Computed values

SnTi$_2$Se$_6$ (R$\bar{3}$) was studied in DFT (PBEsol) (remark: doubtful: it includes the strain energy of another functional's geometry), where its heat of formation equals -0.75 eV per atom. PtPdNi$_2$Si$_2$ (P4mm) was studied in HSE06 hybrid DFT, where its heat of formation equals -0.78 eV per atom. Within r2SCAN meta-GGA, Cu$_2$SO (Fmmm) is found to have a heat of formation of -0.36 eV per atom. PdCu4In (F-43m) was studied in r2SCAN meta-GGA, where its heat of formation equals -0.11 eV per atom.